dissociation of adsorbed SiFI2 into SiI2* and F* on Si-terminated C54 TiSi2(111) | rev-vdW-DF2 | TS F···Si distance (bond cleavage) 2.13 Å | magnitude of the TS imaginary frequency with the slab atoms held fixed 161 cm-1 | net Bader charge of the adsorbate at the transition state -0.85 e | zero-point energy contribution to the forward activation barrier -0.03 eV
surface reaction SiCl2F* → SiCl2* + F* on the Si-terminated MnP-type RhSi(011) surface (axes b < a < c) | rev-vdW-DF2 | TS F···Si distance (bond cleavage) 2.04 Å | magnitude of the TS imaginary frequency with the slab atoms held fixed 166 cm-1 | net Bader charge of the adsorbate at the transition state -0.30 e | zero-point energy contribution to the forward activation barrier -0.03 eV
the reaction SiF* + H* → HF* + Si* on Ru(0001) | rev-vdW-DF2 | TS F···Si distance (bond cleavage) 1.99 Å | F–H distance in the transition state, forming bond 1.12 Å | magnitude of the TS imaginary frequency with the slab atoms held fixed 816 cm-1 | net Bader charge of the adsorbate at the transition state 0.52 e | zero-point energy contribution to the forward activation barrier -0.07 eV
elementary step SiF(ads) + H(ads) → HF(ads) + Si(ads) on Ir(211) | rev-vdW-DF2 | TS F···Si distance (bond cleavage) 2.37 Å | F–H distance in the transition state, forming bond 0.97 Å | magnitude of the TS imaginary frequency with the slab atoms held fixed 45 cm-1 | net Bader charge of the adsorbate at the transition state 0.98 e | zero-point energy contribution to the forward activation barrier 0.03 eV
SiF* + * → F* + Si* on W(110), with * a surface site | rev-vdW-DF2 | TS F···Si distance (bond cleavage) 2.13 Å | magnitude of the TS imaginary frequency with the slab atoms held fixed 180 cm-1 | net Bader charge of the adsorbate at the transition state -0.62 e | zero-point energy contribution to the forward activation barrier -0.03 eV
the reaction SiH3F* → SiH3* + F* on Ru/Si-terminated CsCl-type RuSi(110) | rev-vdW-DF2 (remark: it probably has a faster way to split) | TS F···Si distance (bond cleavage) 2.30 Å | magnitude of the TS imaginary frequency with the slab atoms held fixed 164 cm-1 | net Bader charge of the adsorbate at the transition state -0.34 e | zero-point energy contribution to the forward activation barrier -0.05 eV
surface reaction SiF2* → SiF* + F* on the Si-terminated IrSi(011) surface (axes b < a < c) | rev-vdW-DF2 | TS F···Si distance (bond cleavage) 2.27 Å | magnitude of the TS imaginary frequency with the slab atoms held fixed 92 cm-1 | net Bader charge of the adsorbate at the transition state 0.19 e | zero-point energy contribution to the forward activation barrier -0.03 eV
splitting of chemisorbed SiHF2 into adsorbed SiHF and a fluorine adatom on Si-terminated NiSi2(111) | rev-vdW-DF2 | TS F···Si distance (bond cleavage) 1.80 Å | magnitude of the TS imaginary frequency with the slab atoms held fixed 112 cm-1 | net Bader charge of the adsorbate at the transition state -0.23 e | zero-point energy contribution to the forward activation barrier -0.03 eV